DFT results

compound; symmetry; case; method; remark; result
In5GaSe6; -; sheet, -0.75% biaxial strain in its plane; r2SCAN; -; "strain energy 0.998 meV atom⁻¹; average in-plane stress σ2D (+ tensile, − compressive) -0.598 N/m"
ordered PtSi₀.₅Ge₀.₅; Pmc2₁; +1% biaxial strain in the (001) plane; PBE; -; "lattice parameter along the a axis 3.726 Å; length of lattice vector b 6.163 Å; c-axis lattice parameter 5.686 Å; mass density 12.48 g/cm3; average nearest-neighbor distance 2.450 Å; minimum distance from Pt to its nearest neighbors 2.399 Å"
AlIn₂Cu₃O₆; C2/m; +3% uniaxial strain along [001]; PBE; -; "lattice parameter along the a axis 14.72 Å; length of lattice vector b 3.163 Å; c-axis lattice parameter 7.020 Å; mass density 5.818 g/cm3; average nearest-neighbor distance 1.931 Å; minimum distance from In to its nearest neighbors 2.183 Å"
ordered In₀.₅Ga₀.₅Te; I222; -; GW (G0W0 from PBEsol); doubtful: the step to a band edge, which was taken from another method's bands, may not hold here; computed minimum direct band gap 0.463 eV
Co₄Nb₂TaTi; Amm2; on the lattice of TiTaNb2Ru4; PBEsol; -; computed band gap Eg 0.00 eV
Pd₃Rb₂Se₄; Fddd; -; HSE06; -; computed band gap Eg 1.69 eV
Al₂BiLaO₆; R32; -; HSE06; -; computed band gap Eg 3.87 eV
ScTaO₄ (scandium tantalate); P-4m2; -; SevenNet-0 (machine-learned potential); -; cell volume per atom 10.7 Å³/atom